First-principles data

1. orthorhombic Zn$_2$CdS$_3$ (Cmc2$_1$, orthorhombic), (110) surface plane, 5.8 Å film: DFT-PBEsol specific surface energy 0.5 J/m^2
2. tetragonal SrIrBN (P4/nmm, tetragonal), (100) surface plane, 5.6 Å film: DFT-r2SCAN specific surface energy 1.6 J/m^2
3. monoclinic Zr$_2$IrP (P2$_1$/m, monoclinic), (001) surface plane, 14.1 Å film: DFT (LDA) (remark: doubtful: it includes the strain energy of another functional's geometry) specific surface energy 2.2 J/m^2
4. monoclinic InGaAlP$_3$ (Cc, monoclinic), (010) surface plane, 17.8 Å film: DFT (LDA) (remark: doubtful: it includes the strain energy of another functional's geometry) specific surface energy 1.0 J/m^2
5. (112̄0) KLi₂AsBr₆ surface (R3̄), 6.7-Å-thick slab: DFT-PBEsol specific surface energy 0.1 J/m^2
6. tetragonal Pd$_2$Au$_2$Al (I4/mmm, tetragonal), (001) surface plane, 9.0 Å film: DFT-PBEsol specific surface energy 1.2 J/m^2
7. tetragonal Hf$_5$RuRh$_4$ (P4/mmm, tetragonal), (110) surface plane, 9.3 Å film: DFT-HSE06 (remark: doubtful: it includes the strain energy of another functional's geometry) specific surface energy 1.6 J/m^2
8. Mg2ZnO3 (Cmc21), (110) surface, 9.8 Å film: DFT-PBEsol specific surface energy 1.3 J/m^2
9. orthorhombic Mg$_2$Rh (Cmcm, orthorhombic), (001) surface plane, 13.4 Å film: DFT-r2SCAN specific surface energy 0.9 J/m^2
10. (100) CePd₂Si₂ surface (I4/mmm), 4.1-Å-thick slab: SevenNet-l3i5 (machine-learned potential) specific surface energy 1.2 J/m^2
11. tetragonal Mg$_5$La$_2$Sc (I4/mmm, tetragonal), (100) surface plane, 10.0 Å film: DFT-r2SCAN (remark: doubtful: the cells may differ in a second way, such as a distortion that only some of them made, so their differences needn't come from the stated change) specific surface energy 0.9 J/m^2
12. tetragonal PdSn$_4$ (P4/nbm, tetragonal), (101) surface plane, 8.5 Å film: HISS (remark: doubtful: it includes the strain energy of another functional's geometry) specific surface energy 0.5 J/m^2
13. monoclinic GaAl$_2$N$_3$ (C2/m, monoclinic), (100) surface plane, 6.2 Å film: r2SCAN+D3(BJ) specific surface energy 1.6 J/m^2
14. Sr2PtNiO6 (R-3), (11-20) surface, 5.6 Å film: DFT-PBEsol specific surface energy 0.9 J/m^2
15. tetragonal NiAg$_2$Al$_4$ (I4mm, tetragonal), (100) surface plane, 7.1 Å film: HSEsol (remark: doubtful: it includes the strain energy of another functional's geometry) specific surface energy 1.2 J/m^2
16. CaPb (P4/mmm), (110) surface, 20.1 Å film: DFT-HSE06 (remark: doubtful: it includes the strain energy of another functional's geometry) specific surface energy 0.5 J/m^2